With r2SCAN+rVV10 with HSE06 band edges, we obtain for Ta2AlC(0001) on a ZrMo2O8(001) substrate (remark: this method failed a lab check: a barrier's change between two metals on one substrate) a Schottky barrier Φ_n of 0.38 eV and a Schottky barrier Φ_p of 3.95 eV.

With r2SCAN with hybrid band edges, we obtain for a monolayer WSe2 channel with a Ga0.6Zr0.4O1.46N0.16 dielectric (remark: a learned potential made the glass; this method failed its lab check) a conduction-edge offset (insulator relative to the semiconductor) of 0.635 eV and a valence-edge offset (barrier for holes) of 2.481 eV.

With r2SCAN with HSE06 band edges, we obtain for a TiIr/4H-SiC(0001) Schottky junction (remark: this method failed its lab check) a Schottky barrier Φ_n of 1.17 eV and a Schottky barrier Φ_p of 1.97 eV.

Calculations on WN(0001) on a rhombohedral Ga2O3(0001) substrate with r2SCAN+rVV10 with HSE06 band edges (remark: this method failed a lab check: a barrier's change between two metals on one substrate) yield a Schottky barrier Φ_n of -0.12 eV and a Schottky barrier Φ_p of 4.76 eV.

With r2SCAN with HSE06 band edges, we obtain for a Mo2N/Ge(111) Schottky junction (remark: this method failed its lab check) a Schottky barrier Φ_n of 0.63 eV and a Schottky barrier Φ_p of 0.02 eV.

Calculations on Fd-3m TiW(110) [bcc (110)] on Fm-3m HfO2(110) with r2SCAN+rVV10 with HSE06 band edges (remark: this method failed a lab check: a barrier's change between two metals on one substrate) yield a Schottky barrier Φ_n of 0.84 eV and a Schottky barrier Φ_p of 4.59 eV.

Calculations on W5Si3(110) on a Si(111) substrate with r2SCAN+rVV10 with HSE06 band edges (remark: this method failed a lab check: a barrier's change between two metals on one substrate) yield a Schottky barrier Φ_n of 0.45 eV and a Schottky barrier Φ_p of 0.67 eV.

Calculations on a 4H-SiC channel with a Mg2Sc2O5 dielectric with r2SCAN with hybrid band edges (remark: a learned potential made the glass; this method failed a lab check: barrier for electrons) yield a conduction-edge offset (insulator relative to the semiconductor) of 0.467 eV.

Calculations on TiSi on ZnO(10-10) with r2SCAN with HSE06 band edges (remark: this method failed its lab check) yield a Schottky barrier Φ_n of -0.14 eV and a Schottky barrier Φ_p of 2.64 eV.

With HSE06, we obtain for Pt/GaAs junction, Pt(001) on GaAs(001), with C_As at the interface (areal density 1.56 × 10¹⁴ cm⁻²) (remark: an idealized interface; the same calculation in r2SCAN failed its lab check on Si and Ge) an electron injection barrier at the contact of 1.01 eV and a barrier height for hole injection from the contact of 0.34 eV.

With r2SCAN with hybrid band edges, we obtain for amorphous La0.7Ta0.3O1.8 on InP (remark: a learned potential made the glass; this method failed its lab check) a conduction-edge offset (insulator relative to the semiconductor) of 2.581 eV and a valence-edge offset (barrier for holes) of 1.76 eV.

With r2SCAN with HSE06 band edges, we obtain for a Ti2AlN/GaN(000-1) Schottky junction (remark: this method failed its lab check) a Schottky barrier Φ_n of -0.10 eV and a Schottky barrier Φ_p of 3.25 eV.